DFT results

At the LAK ΔSCF on r²SCAN geometries level, amorphous InGaZnO4 (defect-free, quenched sample 5) (remark: such values missed their lab check; a learned potential made the glass) shows a shift in the average binding-energy separation (O 1s minus In 3d) with respect to crystalline In₂O₃ of 0.12 eV, an offset of the mean oxygen 1s minus gallium 2p binding-energy difference from the crystalline beta-Ga₂O₃ value of -0.18 eV and a shift in the average binding-energy separation (O 1s minus Zn 2p) with respect to crystalline ZnO of -0.31 eV.